We ran r2SCAN+rVV10 on Cr₄Hf (P4/nmm) and found that its magnetization M is 0.00 μ_B/atom.
We ran r²SCAN on AlAgMn₂ (Fm-3m) (remark: the magnetic order is undecided) and found that its magnetization M is 1.98 μ_B/atom.
We ran r²SCAN on Y₂Sr₂O₅ (Pnma) and found that its magnetization M is 0.00 μ_B/atom.
When Zn₂Cu₂O₃ (P4₂/nmc) is calculated with r²SCAN, the magnetization M is 0.00 μ_B/atom.
When CsFeMoO5 (Pna21) is calculated with r²SCAN, the magnetization M is 0.00 μ_B/atom.
When MoMgF₈ (P2/c) is calculated with r2SCAN+rVV10, the magnetization M is 0.00 μ_B/atom.
We ran r²SCAN on Co₈Re₃TaB₄ (Pm) and found that its magnetization M is 0.00 μ_B/atom.
When Sb₃Te₇ (I4/mmm) is calculated with r2SCAN+rVV10, the magnetization M is 0.00 μ_B/atom.
We ran r²SCAN on Au₂Ca₂O₃ (Pmm2) (remark: the magnetic order is undecided) and found that its magnetization M is 0.00 μ_B/atom.
When VInO₄ (Pban) is calculated with r²SCAN, the magnetization M is 0.00 μ_B/atom.
When GaFe₃ (Pm-3n) is calculated with r²SCAN, the magnetization M is 1.90 μ_B/atom.
When AlFe₂MnY₄O₁₂ (P2₁/c) is calculated with r²SCAN (remark: the magnetic order is undecided), the magnetization M is 0.20 μ_B/atom.
We ran r²SCAN on dmitryivanovite (Al₂CaO₄) and found that its magnetization M is 0.00 μ_B/atom.
We ran r2SCAN+U on VAlBO₅ (Pnnm) and found that its magnetization M is 0.00 μ_B/atom.
We ran r²SCAN on Fe₄LaSrSi₄ (P4/mmm) and found that its magnetization M is 0.00 μ_B/atom.
We ran r²SCAN on TlFeLa₃ (P6₃/mmc) and found that its magnetization M is 0.07 μ_B/atom.
When 6H-OsBaO₃ (P6₃/mmc) is calculated with r²SCAN (remark: the magnetic order is undecided), the magnetization M is 0.24 μ_B/atom.
We ran r²SCAN on AlMn₂YC (Cmcm) and found that its magnetization M is 0.00 μ_B/atom.
When Pt₂Ni₅ (C2/m) is calculated with r²SCAN, the magnetization M is 0.67 μ_B/atom.
When AuNi₂ (P-1) is calculated with r²SCAN (remark: the magnetic order is undecided), the magnetization M is 0.51 μ_B/atom.
When Sc₂MnBaS₅ (Pnnm) is calculated with r2SCAN+U+rVV10, the magnetization M is 0.00 μ_B/atom.
When GeSi₂O₆ (C2) is calculated with r²SCAN, the magnetization M is 0.00 μ_B/atom.
We ran r²SCAN on Zr₇B₃ (Cmcm) (remark: the magnetic order is undecided) and found that its magnetization M is 0.05 μ_B/atom.
We ran r²SCAN on Zn3BN3 (P3) and found that its magnetization M is 0.00 μ_B/atom.